DFT results

LAK predicts that Ag1 C2 N2 Na1 (space group R-3m, rhombohedral) (remark: doubtful: it includes the strain energy of another functional's geometry) has a formation enthalpy of -0.2 eV per atom. PET-OMat-S (machine-learned potential) predicts that Sr2CdGeN (space group P21/m) (remark: without LO-TO splitting) has a top zone-centre optical mode of 460 cm^-1. PBE0 predicts that the strontium magnesium niobium oxide SrMg2Nb2O8 (space group R3m, rhombohedral) has a theoretical band gap of 5.9 eV. PET-MAD-S 1.6+D3(BJ) (machine-learned potential) predicts that C6H22Br4N2Sn (space group P-1, triclinic) has a mean atomic volume of 11 Å^3/atom. PBEsol gives the barium silver palladium antimonide Ba2Ag2Pd2Sb3 (space group I-4m2, tetragonal) a formation enthalpy of -0.6 eV per atom. r²SCAN gives the Pt-In compound Pt4In (space group Imma, orthorhombic) (remark: doubtful) an electronic density of states near the Fermi level (within about 0.2 eV) of 0.553 states/eV per atom. PBEsol predicts that the zinc niobium vanadium oxide ZnNbVO6 (space group Cm, monoclinic) (+2% [100] uniaxial strain, lateral dimensions fixed) has a harmonic mean of the directional hole effective masses of 1.685 m_e, an elastic strain energy of 2.238 meV atom⁻¹ and a uniaxial stress σ (positive in tension) of 3.442 GPa. AM05 gives S6 Si5 (space group C2/m, monoclinic) (uniaxial strain ε = +0.8% along [100]) an electronic density of states near the Fermi level (within about 0.4 eV) of 0.302 states/eV per atom. HISS predicts that the W-Cu compound WCu4 (space group I4/m, tetragonal) has an electronic density of states near the Fermi level (within about 0.2 eV) of 0.400 states/eV per atom. LDA predicts that fcc argon has an electron band mass of 0.60 m_e. When it is measured, the electron mass is 0.45 m_e (solid, from Wannier series of methyl iodide impurity, impurity absorption spectra). AM05 gives trigonal barium silicide (+1.6% [11-20] uniaxial strain, lateral dimensions fixed) an electronic density of states near the Fermi level (within about 0.2 eV) of 0.338 states/eV per atom and a Fermi velocity averaged over the Fermi surface of 5.646 10⁵ m/s. MACE-MPA-0 (machine-learned potential) predicts that the Pd-Au-Al compound PdAu6Al (space group P4/mmm, tetragonal) has a stiffness matrix element C44 of 27.58 GPa, a highest phonon frequency at q = 0 for the cell used in the calculation of 170.1 cm^-1, an isotropic Poisson ratio (VRH) of 0.429, a longitudinal acoustic velocity (polycrystalline average) of 3.191 km s⁻¹, an isotropic aggregate V_S of 1.126 km s⁻¹ and a Debye temperature Θ_D from the average sound velocity of 147.4 K.